{"compound": "rhombohedral La2Ni3Zn", "space_group": "R-3m, No. 166", "method": "revTPSS", "energy of formation [eV per atom]": -0.22}
{"compound": "tetragonal Nb3Ga2", "space_group": "P4/mbm, No. 127", "method": "r2SCAN+rVV10", "energy of formation [eV per atom]": -0.46}
{"compound": "Ba2Ca2As2O", "space_group": "I4/mmm", "method": "r2SCAN+rVV10", "energy of formation [eV per atom]": -2.00}
{"compound": "kotulskite (PdTe)", "space_group": "P6_3/mmc, No. 194", "method": "revTPSS", "energy of formation [eV per atom]": -0.33, "experimental value": "formation enthalpy -37.7 kJ/mol, or -0.195 eV/atom (kotulskite, 298.15 K)"}
{"compound": "tetragonal Th4AlGe", "space_group": "I422, No. 97", "method": "r2SCAN meta-GGA", "energy of formation [eV per atom]": -0.44}
{"compound": "Y2TiN3", "space_group": "P-3m1", "method": "r2SCAN meta-GGA", "energy of formation [eV per atom]": -1.83}
{"compound": "Ti3VC4", "space_group": "R-3m", "method": "r2SCAN meta-GGA", "energy of formation [eV per atom]": -0.88}
{"compound": "monoclinic Ti12Sn3O28(CO4)", "space_group": "C2, No. 5", "method": "r2SCANh", "energy of formation [eV per atom]": -2.85}
{"compound": "orthorhombic LaFeAl4", "space_group": "Pmma, No. 51", "method": "r2SCAN meta-GGA", "energy of formation [eV per atom]": -0.38}
{"compound": "monoclinic GaTaO4", "space_group": "C2/m, No. 12", "method": "r2SCAN meta-GGA", "energy of formation [eV per atom]": -2.67}
{"compound": "orthorhombic HgGaSbTe", "space_group": "Pmn2_1, No. 31", "method": "r2SCAN meta-GGA", "energy of formation [eV per atom]": -0.23}
{"compound": "orthorhombic ScSbO4", "space_group": "Cmmm, No. 65", "method": "r2SCAN meta-GGA", "energy of formation [eV per atom]": -2.55}
{"compound": "tetragonal Ag2BeSnSe4", "space_group": "I-4, No. 82", "method": "r2SCAN meta-GGA", "energy of formation [eV per atom]": -0.45}
{"compound": "shandite-type Ni3Sn2S2", "space_group": "R-3m", "method": "r2SCANh", "energy of formation [eV per atom]": -0.41}
{"compound": "tetragonal Mn3Pd12Ga", "space_group": "P4mm, No. 99", "method": "r2SCAN meta-GGA", "energy of formation [eV per atom]": -0.39}
{"compound": "orthorhombic CaTiO3", "space_group": "Pnma, No. 62", "method": "HSE06+D3", "energy of formation [eV per atom]": -3.38, "experimental value": "formation enthalpy -397.4 kcal/mol, or -3.447 eV/atom"}